{"formula": "orthorhombic Cs2ZrO3 (cesium metazirconate)", "sg": "Cmcm", "xc": "G0W0 with the Bethe-Salpeter equation (from r2SCAN)", "energy of the lowest direct exciton by G0W0 and the Bethe-Salpeter equation [eV]": 5.25}
{"formula": "tetragonal MgCs3F5", "sg": "P4/mmm", "xc": "DFT (r2SCAN)", "bulk modulus [GPa]": 34}
{"formula": "tetragonal Nb3Sr2Li2O10", "sg": "I4/mmm", "case": "(100) face", "xc": "r2SCAN+rVV10", "surface energy [J/m2]": 1.21}
{"formula": "ZrTi2C2", "sg": "R-3m", "case": "dilute V solute", "xc": "DFT (r2SCAN)", "heat of solution of V [eV]": 0.32, "heat of solution of V at saturation [eV]": 0.32, "change of volume by one atom of V [Å³]": -3.1}
{"formula": "rhombohedral GdNa3I3Cl3", "sg": "R3", "xc": "r2SCAN+U ΔSCF, scaled to measurement", "estimated energy of Ce³⁺'s lowest 4f-5d absorption [eV]": 3.42}
{"formula": "tetragonal Pt4NaSi4", "sg": "I422", "case": "(110) face", "xc": "DFT (r2SCAN)", "surface energy [J/m2]": 1.14}
{"formula": "tetragonal InNaTe2", "sg": "I4/mcm", "case": "(100) face", "xc": "r2SCAN+rVV10", "surface energy [J/m2]": 0.26}
{"formula": "LaAl4", "sg": "I4/mmm", "xc": "r2SCAN+rVV10", "formation energy [eV/atom]": -0.38, "expt.": "LaAl4 (phase not stated): formation enthalpy = -42.2 kcal/mol (298 K)"}
{"formula": "tetragonal GaAg3La4", "sg": "P4/mmm", "xc": "DFT (r2SCAN)", "shear modulus [GPa]": 19, "Young's modulus [GPa]": 51}
{"formula": "tetragonal CoNb4Ge", "sg": "P4/mcc", "xc": "DFT (r2SCAN)", "formation energy [eV/atom]": -0.27}
{"formula": "tetragonal HgAg2GeTe4", "sg": "I-4", "xc": "DFT (r2SCAN)", "volume [Å³/atom]": 32.3}
{"formula": "InAlO3", "sg": "P63/mmc", "xc": "a fit to the RPA's screening (on r2SCAN's bands)", "inverse range of the screening [Å⁻¹]": 1.45}
{"formula": "monoclinic AlCdAgTe3", "sg": "Cm", "xc": "G0W0@r2SCAN (with r2SCAN's spin-orbit coupling added)", "computed least direct gap by G0W0 with spin-orbit coupling [eV]": 1.46, "computed excess of the least direct gap over the band gap by G0W0 with spin-orbit coupling [eV]": 0.00}
{"formula": "lanthanum zirconium oxide pyrochlore", "case": "(210) face", "xc": "the study of adsorption in HSE06+D4 (starting from r2SCAN's structures)", "adsorption energy of F by HSE06+D4 [eV]": -0.659}
{"formula": "tetragonal BaSrTi2O6 (BST 50/50)", "sg": "I4mm", "case": "(100) face", "xc": "learned potential, on a structure that it relaxed and DFT didn't", "adsorption energy of F by a learned potential, on a structure that it relaxed and DFT didn't [eV]": 0.477}
{"formula": "orthorhombic Bi5Ba2Rb", "sg": "Cmc21", "xc": "hybrid DFT (HSE06)", "computed least direct gap [eV]": 0.64, "computed band gap with spin-orbit coupling [eV]": 0.11}
{"formula": "gugiaite (BeCa2Si2O7)", "case": "interstitial hydrogen atom", "xc": "the study of a defect in DD-RSH-CAM (with r2SCAN+rVV10's lattice and size correction)", "defect's acceptor level by DD-RSH-CAM, above the valence-band top [eV]": 6.00, "defect's deepest level by DD-RSH-CAM, from the nearer band edge [eV]": 3.19, "interstitial hydrogen's donor level below the conduction-band bottom, by DD-RSH-CAM [eV]": 3.19, "formation energy of interstitial H⁺ at the valence-band top, from H2 gas, by DD-RSH-CAM [eV]": -3.71}
{"formula": "orthorhombic AlPtLa", "sg": "Pnma", "xc": "DFT (r2SCAN)", "magnetic moment [μB/atom]": 0.00}
{"formula": "orthorhombic AsTe5", "sg": "Cmmm", "xc": "r2SCAN+rVV10", "density [g/cm³]": 6.55, "energy above competing phases [meV/atom]": 84, "cohesive energy [eV/atom]": 2.52, "states at Fermi level [per eV per atom]": 0.49}
{"formula": "monoclinic SbS2", "sg": "C2/m", "xc": "rev-vdW-DF2", "density [g/cm³]": 4.35, "energy above competing phases [meV/atom]": 3}
{"formula": "orthorhombic AgLa2N", "sg": "Cmcm", "case": "(041) face", "xc": "DFT (r2SCAN)", "surface energy [J/m2]": 0.88}
{"formula": "orthorhombic TlCu2Th2", "sg": "Cmmm", "xc": "DFT (r2SCAN)", "formation energy [eV/atom]": -0.23}
{"formula": "hP12-tungsten diboride", "case": "(10-12) face", "xc": "RPBE", "adsorption energy of CO by RPBE [eV]": -2.038}
{"formula": "HgCdSeS", "sg": "R3m", "case": "interstitial O", "xc": "the study of a defect (r2SCAN, against HSE06's band edges)", "defect's formation energy in mid-gap, under the growth that favours it [eV]": 1.93, "interstitial's formation energy in mid-gap, from its element [eV]": 0.04}
{"formula": "Mg2ZnO3", "sg": "P-3m1", "xc": "HSE06 with spin-orbit coupling where it matters, at 300 K", "density-of-states mass of the electrons in HSE06 [mₑ]": 0.33}
{"formula": "Zr8C3N2", "sg": "C2/m", "xc": "DFT (r2SCAN)", "elongation of the equilibrium shape": 1.01, "flatness of the equilibrium shape": 1.028, "share of the equilibrium shape on its main form of face [%]": 48, "mean surface energy of the equilibrium shape [J/m²]": 1.90, "formation energy of a 5 nm particle [eV per atom]": -0.885, "sphericity of the equilibrium shape": 0.87}
{"formula": "monoclinic SnBeAg2SeS3", "sg": "Cm", "case": "neutral selenium vacancy defect, Se-rich", "xc": "r2SCAN+rVV10", "formation energy [eV]": 1.14}
{"formula": "SrNi3", "sg": "R-3m", "xc": "DFT (r2SCAN)", "remark": "the magnetic order is undecided", "largest atomic moment [μB]": 0.54, "magnetisation [T]": 0.20, "size of the spin polarisation at Fermi level [%]": 58, "lead of parallel spins over the best other order [meV per magnetic atom]": 1}
{"formula": "tetragonal copper cadmium germanium selenide", "case": "(001) face", "xc": "DFT (r2SCAN)", "surface energy [J/m2]": 0.31}
{"formula": "Ag16Hg7Ge8NbO32", "sg": "P1", "xc": "DFT (r2SCAN)", "density [g/cm³]": 7.43, "energy above competing phases [meV/atom]": 102, "cohesive energy [eV/atom]": 3.66, "states at Fermi level [per eV per atom]": 0.05}
{"formula": "trigonal GaSrGeH", "sg": "P3m1", "xc": "r2SCAN+rVV10", "formation energy [eV/atom]": -0.61}
{"formula": "Cs2Te", "sg": "Pnma", "xc": "the study of doping limits (r2SCAN, against HSE06's band edges)", "n-type doping limit below the conduction-band bottom [eV]": -0.58, "p-type doping limit above the valence-band top [eV]": 0.10}